1. Al4 Ba1 La4 Li10 O20 Si1 in Cm: HSE06 calculated band gap 6.48 eV